First-principles data

[PET-OMat-S (machine-learned potential)] HfSnSe2S2, nanosheet: E_mix (reference: HfSnSe4 and HfSnS4 sheets of the same type) = 2.637 meV per atom
[SCAN] HfSnSeS3, nanosheet (remark: doubtful: it includes the strain energy of another functional's geometry): E_mix (reference: HfSnSe4 and HfSnS4 sheets of the same type) = 14.05 meV per atom